With r2SCAN, we obtain for Ru-site Nb in amorphous Ru72B28 (mean over sites) (remark: a learned potential made the glass) a Bader effective charge of Nb, positive for electron loss of 1.38 e, a volume enclosed by the zero-flux surfaces around Nb of 11.6 Å³, an atomic magnetic moment of Nb of 0 μB and a shortest interatomic distance from Nb of 2.38 Å.
With r2SCAN, we obtain for Nb migration by the interstitial mechanism in ZrC (Fm-3m) a Bader charge on Nb at the saddle point of 1.17 e, a m_Nb at the TS of 0 μB, a transition-state relaxation volume of 28.0 Å³, a closest Nb-C contact in the saddle-point configuration of 2.00 Å and a closest Nb-Zr contact in the saddle-point configuration of 2.26 Å.
Calculations on a substitutional Nb impurity at the Ti site (NbTi) in TiAlN2 (#141) (an ordered alloy) with r2SCAN yield a QTAIM atomic charge q(Nb) of 1.88 e, a Nb magnetic moment of 0 μB, a trace of the relaxation volume tensor of 3.2 Å³ and a d_min(Nb-N) of 2.12 Å.